Task: estimate the DFT (r2SCAN) result for triclinic Rh-Al-Ga compound Rh8Al5Ga3 (space group P1).
Answer: average distance from Ga to its 13 nearest neighbors 2.761 Å